DFT results

Al3BN2P2 (P-4m2), +0.8% biaxial strain in the (001) plane
functional: HSE06
computed min. direct gap: 1.260 eV
E_strain: 1.214 meV per atom
average of the two in-plane principal stresses (tension taken as positive): 1.878 GPa

orthorhombic LaZn2InGe (Imm2)
functional: rSCAN
remark: doubtful: it includes the strain energy of another functional's geometry
E_form: -0.5 eV per atom

hexagonal SnCo3Ge2 (P6/mmm)
functional: HSE03
computed band gap E_g: 0.0 eV

rhombohedral ordered In0.8Ga0.2As0.4P0.6 (R3m)
functional: PBEsol
compression modulus: 63 GPa